DFT results

Calculations on an isolated pair of neutral Li and Se atoms (lowest electronic state found, relative to the separate atoms) with scalar-relativistic Hartree-Fock (remark: not checked against measurements) yield an interatomic potential energy U(r) at r = 0.8 Å of 54.53 eV, an interatomic potential energy U(r) at r = 0.9 Å of 36.15 eV, an interatomic potential energy U(r) at r = 1 Å of 24.90 eV, an interatomic potential energy U(r) at r = 1.1 Å of 17.30 eV, an interatomic potential energy U(r) at r = 1.2 Å of 11.84 eV and an interatomic potential energy U(r) at r = 1.3 Å of 7.860 eV.
With scalar-relativistic LDA, we obtain for an isolated pair of neutral K and Rb atoms (lowest electronic state found, relative to the separate atoms) (remark: not checked against measurements) an interatomic potential energy U(r) at r = 1.2 Å of 68.60 eV, an interatomic potential energy U(r) at r = 1.3 Å of 48.78 eV, an interatomic potential energy U(r) at r = 1.4 Å of 34.89 eV, an interatomic potential energy U(r) at r = 1.5 Å of 25.09 eV, an interatomic potential energy U(r) at r = 1.6 Å of 18.04 eV and an interatomic potential energy U(r) at r = 1.8 Å of 9.236 eV.
Calculations on the isolated neutral Pd–Hf diatomic system (pair energy minus the sum of the isolated-atom energies, lowest state found) with scalar-relativistic ωB97M-V (remark: not checked against measurements; lacks spin-orbit coupling, which matters here) yield an interatomic potential energy U(r) at r = 1.1 Å of 137.7 eV, an interatomic potential energy U(r) at r = 1.2 Å of 84.77 eV, an interatomic potential energy U(r) at r = 1.3 Å of 51.94 eV, an interatomic potential energy U(r) at r = 1.4 Å of 31.40 eV, an interatomic potential energy U(r) at r = 1.5 Å of 18.36 eV and an interatomic potential energy U(r) at r = 1.6 Å of 10.17 eV.
With scalar-relativistic ωB97M-V, we obtain for the isolated neutral Y–Pd diatomic system (pair energy minus the sum of the isolated-atom energies, lowest state found) (remark: not checked against measurements) an interatomic potential energy U(r) at r = 1.3 Å of 44.79 eV, an interatomic potential energy U(r) at r = 1.4 Å of 27.16 eV, an interatomic potential energy U(r) at r = 1.5 Å of 15.93 eV, an interatomic potential energy U(r) at r = 1.6 Å of 8.805 eV, an interatomic potential energy U(r) at r = 1.8 Å of 1.516 eV and an interatomic potential energy U(r) at r = 2 Å of -1.233 eV.
With scalar-relativistic PBE0, we obtain for the isolated neutral N–W diatomic system (pair energy minus the sum of the isolated-atom energies, lowest state found) (remark: not checked against measurements; lacks spin-orbit coupling, which matters here) an interatomic potential energy U(r) at r = 0.8 Å of 134.0 eV, an interatomic potential energy U(r) at r = 0.9 Å of 74.27 eV, an interatomic potential energy U(r) at r = 1 Å of 40.07 eV, an interatomic potential energy U(r) at r = 1.1 Å of 20.04 eV, an interatomic potential energy U(r) at r = 1.2 Å of 8.094 eV and an interatomic potential energy U(r) at r = 1.3 Å of 0.999 eV.
Calculations on the isolated neutral Au–Tl diatomic system (pair energy minus the sum of the isolated-atom energies, lowest state found) with scalar-relativistic Hartree-Fock (remark: not checked against measurements; lacks spin-orbit coupling, which matters here) yield an interatomic potential energy U(r) at r = 1.2 Å of 168.0 eV, an interatomic potential energy U(r) at r = 1.3 Å of 111.2 eV, an interatomic potential energy U(r) at r = 1.4 Å of 73.98 eV, an interatomic potential energy U(r) at r = 1.5 Å of 48.56 eV, an interatomic potential energy U(r) at r = 1.6 Å of 31.67 eV and an interatomic potential energy U(r) at r = 1.8 Å of 12.85 eV.
Calculations on the isolated neutral Cr–Ni diatomic system (pair energy minus the sum of the isolated-atom energies, lowest state found) with scalar-relativistic PBE0 (remark: not checked against measurements) yield an interatomic potential energy U(r) at r = 0.25 Å of 7341.5 eV, an interatomic potential energy U(r) at r = 0.3 Å of 4722.4 eV, an interatomic potential energy U(r) at r = 0.35 Å of 3208.4 eV, an interatomic potential energy U(r) at r = 0.4 Å of 2279.1 eV, an interatomic potential energy U(r) at r = 0.45 Å of 1603.3 eV and an interatomic potential energy U(r) at r = 0.5 Å of 1117.2 eV.
Calculations on the isolated neutral H–Cd diatomic system (pair energy minus the sum of the isolated-atom energies, lowest state found) with scalar-relativistic Hartree-Fock (remark: not checked against measurements) yield an interatomic potential energy U(r) at r = 0.25 Å of 634.0 eV, an interatomic potential energy U(r) at r = 0.3 Å of 432.5 eV, an interatomic potential energy U(r) at r = 0.35 Å of 301.1 eV, an interatomic potential energy U(r) at r = 0.4 Å of 212.7 eV, an interatomic potential energy U(r) at r = 0.45 Å of 152.5 eV and an interatomic potential energy U(r) at r = 0.5 Å of 111.2 eV.
With scalar-relativistic Hartree-Fock, we obtain for an isolated pair of neutral I and Xe atoms (lowest electronic state found, relative to the separate atoms) (remark: not checked against measurements) an interatomic potential energy U(r) at r = 1.4 Å of 86.26 eV, an interatomic potential energy U(r) at r = 1.5 Å of 62.39 eV, an interatomic potential energy U(r) at r = 1.6 Å of 45.30 eV, an interatomic potential energy U(r) at r = 1.8 Å of 24.52 eV, an interatomic potential energy U(r) at r = 2 Å of 13.64 eV and an interatomic potential energy U(r) at r = 2.2 Å of 7.489 eV.
Calculations on an isolated pair of neutral Mo and Cd atoms (lowest electronic state found, relative to the separate atoms) with scalar-relativistic Hartree-Fock (remark: not checked against measurements) yield an interatomic potential energy U(r) at r = 0.35 Å of 8101.3 eV, an interatomic potential energy U(r) at r = 0.4 Å of 5563.1 eV, an interatomic potential energy U(r) at r = 0.45 Å of 3958.1 eV, an interatomic potential energy U(r) at r = 0.5 Å of 2916.3 eV, an interatomic potential energy U(r) at r = 0.6 Å of 1680.6 eV and an interatomic potential energy U(r) at r = 0.7 Å of 989.4 eV.
Calculations on an isolated pair of neutral P and In atoms (lowest electronic state found, relative to the separate atoms) with scalar-relativistic r2SCAN (remark: not checked against measurements) yield an interatomic potential energy U(r) at r = 2 Å of -0.403 eV and an interatomic potential energy U(r) at r = 2.2 Å of -1.573 eV.
With scalar-relativistic PBE0, we obtain for an isolated pair of neutral Nb and Re atoms (lowest electronic state found, relative to the separate atoms) (remark: not checked against measurements) an interatomic potential energy U(r) at r = 0.8 Å of 621.2 eV, an interatomic potential energy U(r) at r = 0.9 Å of 367.0 eV and an interatomic potential energy U(r) at r = 1 Å of 217.7 eV.